Computed values

Crystal & System & Theory & Remark & Hf 4f7/2 BE shift from the substrate signal [eV] & Hf 4f7/2 BE shift from the substrate line (initial-state part only) [eV] & ΔBE_final(Hf 4f7/2) vs. substrate peak [eV] \\
\hline
amorphous HfO$_2$ with 6.7 OH groups/nm² & surface Hf atom (bonded to 6 O, and to F of the adsorbate; 3.3 Å below the adsorbate-free surface's top heavy atom) beside intact adsorbed CH2F2, at a coverage of 0.84/nm² & r2SCAN ΔSCF on r2SCAN+rVV10 geometries & its lab check passed, but had no case like this; one small patch, and a learned potential made the glass; less sure for a transition metal in a compound & 0.34 & 0.22 & 0.12 \\